Calculated properties

We ran ωB97M-V//ωB97X-D3(BJ) on gaseous InH2(tBu) (name: (tert-butyl)dihydridoindium) and found that its energy change of the cation on relaxation from the neutral geometry is -0.99 eV and its anion energy change on optimisation from the neutral molecule's geometry is -0.38 eV. We ran ωB97M-V//ωB97X-D3(BJ) on gaseous Al(O2CH)2 (name: bis(formato)aluminium) and found that its energy change of the cation on relaxation from the neutral geometry is -1.57 eV and its E(anion, rearranged minimum) − E(anion, neutral geometry) is -1.04 eV. When gaseous CrBr2 (name: chromium dibromide) is calculated with ωB97M-V//ωB97X-D3(BJ) (remark: spin-contaminated), the energy change of the cation on relaxation from the neutral geometry is -0.24 eV. When gaseous VO(OMe)2 (name: dimethoxooxovanadium) is calculated with ωB97M-V//ωB97X-D3(BJ), the energy change of the cation on relaxation from the neutral geometry is -0.38 eV and the anion energy change on optimisation from the neutral molecule's geometry is -0.36 eV. When gaseous Ga(allyl) (name: (allyl)gallium) is calculated with ωB97M-V//ωB97X-D3(BJ), the energy change of the cation on relaxation from the neutral geometry is -0.61 eV. We ran ωB97M-V//ωB97X-D3(BJ) on gaseous TiCl3(NCO) (name: trichloro(isocyanato)titanium) and found that its energy change of the cation on relaxation from the neutral geometry is -0.43 eV and its anion energy change on optimisation from the neutral molecule's geometry is -0.62 eV. When gaseous CuCp(NMe3) (name: (cyclopentadienyl)(trimethylamine)copper) is calculated with ωB97M-V//ωB97X-D3(BJ), the energy change of the cation on relaxation from the neutral geometry is -0.08 eV. We ran ωB97M-V//ωB97X-D3(BJ) on gaseous GaH2(OSiMe3) (name: dihydrido(trimethylsiloxo)gallium) and found that its energy change of the cation on relaxation from the neutral geometry is -0.92 eV. We ran ωB97M-V//ωB97X-D3(BJ) on gaseous HfS (name: hafnium monosulfide) and found that its energy change of the cation on relaxation from the neutral geometry is -0.04 eV and its anion energy change on optimisation from the neutral molecule's geometry is -0.10 eV. We ran ωB97M-V//ωB97X-D3(BJ) on gaseous VF5 (name: vanadium pentafluoride) and found that its energy change of the cation on relaxation from the neutral geometry is -1.94 eV and its anion energy change on optimisation from the neutral molecule's geometry is -0.56 eV. When gaseous GeH(NH2)2 (name: diamidohydridogermanium) is calculated with ωB97M-V//ωB97X-D3(BJ), the energy change of the cation on relaxation from the neutral geometry is -1.22 eV and the anion energy change on optimisation from the neutral molecule's geometry is -0.84 eV. We ran ωB97M-V//ωB97X-D3(BJ) on gaseous TaF5(C2H4) (name: (ethylene)pentafluorotantalum) (remark: DFT may falsely share the charge between the ion's pieces) and found that its cation ΔE$_{relax}$ (neutral geometry → loosely bound fragments) is -1.67 eV. We ran ωB97M-V//ωB97X-D3(BJ) on gaseous NiHI (name: hydridoiodonickel) and found that its energy of the rearranged cation relative to the cation at the neutral geometry is -1.74 eV and its anion energy change on optimisation from the neutral molecule's geometry is -0.27 eV. We ran ωB97M-V//ωB97X-D3(BJ) on gaseous WHF5 (name: pentafluorohydridotungsten) and found that its energy of the rearranged cation relative to the cation at the neutral geometry is -4.10 eV and its anion energy change on optimisation from the neutral molecule's geometry is -0.76 eV. When gaseous ZrCl4(CO) (name: carbonyltetrachlorozirconium) is calculated with ωB97M-V//ωB97X-D3(BJ), the energy change of the cation on relaxation from the neutral geometry is -1.04 eV and the anion energy change on optimisation from the neutral molecule's geometry is -0.71 eV. When gaseous Nb(NH2) (name: amidoniobium) is calculated with ωB97M-V//ωB97X-D3(BJ), the energy change of the cation on relaxation from the neutral geometry is -0.03 eV and the anion energy change on optimisation from the neutral molecule's geometry is -0.01 eV.